a cubic TiW(100) [bcc (100)]/orthorhombic SrCO₃(101) Schottky contact was studied in r2SCAN+rVV10 with HSE06 band edges (remark: this method failed a lab check: a barrier's change between two metals on one substrate), where its Schottky barrier Φn equals 1.25 eV and its Schottky barrier Φp equals 5.15 eV.
Within r2SCAN with HSE06 band edges, PdGe deposited on Si(111) is found to have a Schottky barrier Φn of 0.619 eV and a Schottky barrier Φp of 0.500 eV.
monolayer HfSe2 on VS2 was studied in r2SCAN+rVV10 with HSE06 band edges (remark: this method failed a lab check: a barrier's change between two contacts, against spectra), where its Schottky barrier Φn equals 0.767 eV and its Schottky barrier Φp equals 0.369 eV.
Within r2SCAN+rVV10 with HSE06 band edges, a cubic Co₂MnSn(111)/GaSe(0001) [P6₃/mmc] Schottky contact (remark: this method failed a lab check: a barrier's change between two metals on one substrate) is found to have a Schottky barrier Φn of 0.427 eV and a Schottky barrier Φp of 1.37 eV.
Ca deposited on Ge(001) was studied in r2SCAN with HSE06 band edges, where its Schottky barrier Φn equals 0.227 eV and its Schottky barrier Φp equals 0.425 eV.
Within r2SCAN+rVV10 with HSE06 band edges, monolayer WSSe (S side down) on Ti2CCl2 (remark: this method failed a lab check: a barrier's change between two contacts, against spectra) is found to have a Schottky barrier Φn of 0.733 eV and a Schottky barrier Φp of 1.20 eV.
Within r2SCAN+rVV10 with HSE06 band edges, an orthorhombic YGe₃(021)/cubic SiGe(110) Schottky contact (remark: this method failed a lab check: a barrier's change between two metals on one substrate) is found to have a Schottky barrier Φn of 0.485 eV and a Schottky barrier Φp of 0.523 eV.
TaSi2 on In2AsP(001) was studied in r2SCAN with HSE06 band edges (remark: this method failed a lab check: a barrier's change between two contacts on one III–V crystal; this method failed a lab check: a barrier's change between two nitrides or other such compounds on Si or Ge), where its Schottky barrier Φn equals -0.116 eV and its Schottky barrier Φp equals 0.867 eV.
Within r2SCAN+rVV10 with HSE06 band edges, a cubic SrTl(110)/cubic TiNiSn(110) Schottky contact (remark: this method failed a lab check: a barrier's change between two metals on one substrate) is found to have a Schottky barrier Φn of 0.0357 eV and a Schottky barrier Φp of 0.560 eV.
Within r2SCAN+rVV10 with HSE06 band edges, a hexagonal NiSb(10-10)/rhombohedral NaNO₃(10-14) Schottky contact (remark: this method failed a lab check: a barrier's change between two metals on one substrate) is found to have a Schottky barrier Φn of 1.86 eV and a Schottky barrier Φp of 3.27 eV.
Within r2SCAN+rVV10 with HSE06 band edges, a cubic Ag(110)/tetragonal TlInSe₂(100) Schottky contact, coincidence cell 4 (remark: this method failed a lab check: a barrier's change between two metals on one substrate) is found to have a Schottky barrier Φn of -0.0642 eV and a Schottky barrier Φp of 1.01 eV.
a hexagonal NbN(10-10)/cubic SrO(100) Schottky contact was studied in r2SCAN+rVV10 with HSE06 band edges (remark: this method failed a lab check: a barrier's change between two metals on one substrate), where its Schottky barrier Φn equals 3.96 eV and its Schottky barrier Φp equals 0.813 eV.
Within r2SCAN+rVV10 with HSE06 band edges, a cubic YMg(100)/tetragonal Ga₂AsP(100) [zincblende (110)] Schottky contact, coincidence cell 3 (remark: this method failed a lab check: a barrier's change between two metals on one substrate) is found to have a Schottky barrier Φn of 1.03 eV and a Schottky barrier Φp of 0.729 eV.
Within r2SCAN+rVV10 with HSE06 band edges, a cubic Al(110)/tetragonal Dy₂O₂Te(103) Schottky contact (remark: this method failed a lab check: a barrier's change between two metals on one substrate; 4f levels left out) is found to have a Schottky barrier Φn of 0.218 eV and a Schottky barrier Φp of 1.45 eV.
K(110) on LaAlO3(11−20) (rhombohedral perovskite structure) was studied in r2SCAN+rVV10 with HSE06 band edges, where its Schottky barrier Φn equals 0.518 eV.
Within r2SCAN+rVV10 with HSE06 band edges, the monolayer WSSe (S side down)/NiAl(110) interface (remark: this method failed a lab check: a barrier's change between two contacts, against spectra) is found to have a Schottky barrier Φn of 0.562 eV and a Schottky barrier Φp of 1.37 eV.
Within r2SCAN with HSE06 band edges, Ir₂Si deposited on SiGe(001) is found to have a Schottky barrier Φn of 0.772 eV and a Schottky barrier Φp of 0.262 eV.
Within r2SCAN+rVV10 with HSE06 band edges, a cubic Au(111)/hexagonal Sc₂O₂S(0001) Schottky contact (remark: this method failed a lab check: a barrier's change between two metals on one substrate) is found to have a Schottky barrier Φn of 1.70 eV and a Schottky barrier Φp of 1.55 eV.
the monolayer ZrNCl/Os(10-10) interface was studied in r2SCAN+rVV10 with HSE06 band edges (remark: this method failed a lab check: a barrier's change between two contacts, against spectra), where its Schottky barrier Φn equals 0.106 eV and its Schottky barrier Φp equals 2.78 eV.
Within r2SCAN+rVV10 with HSE06 band edges, a cubic Ag(110)/orthorhombic Ba₃P₄(010) Schottky contact (remark: this method failed a lab check: a barrier's change between two metals on one substrate) is found to have a Schottky barrier Φn of 0.361 eV and a Schottky barrier Φp of 0.709 eV.
Within r2SCAN+rVV10 with HSE06 band edges, a tetragonal YSi₂(103)/tetragonal AgGaSe₂(101) Schottky contact (remark: this method failed a lab check: a barrier's change between two metals on one substrate) is found to have a Schottky barrier Φn of 0.451 eV and a Schottky barrier Φp of 0.938 eV.
Within r2SCAN+rVV10 with HSE06 band edges, a hexagonal HfB₂(11-20)/cubic KMgF₃(100) Schottky contact (remark: this method failed a lab check: a barrier's change between two metals on one substrate) is found to have a Schottky barrier Φn of 3.78 eV and a Schottky barrier Φp of 6.02 eV.
Pnma IrSi(101) on Cm B4C(010) was studied in r2SCAN+rVV10 with HSE06 band edges (remark: this method failed a lab check: a barrier's change between two metals on one substrate), where its Schottky barrier Φn equals 2.06 eV and its Schottky barrier Φp equals 1.72 eV.
a cubic Al(111)/orthorhombic Sn₂S₃(001) Schottky contact was studied in r2SCAN+rVV10 with HSE06 band edges (remark: this method failed a lab check: a barrier's change between two metals on one substrate), where its Schottky barrier Φn equals 0.873 eV and its Schottky barrier Φp equals 0.350 eV.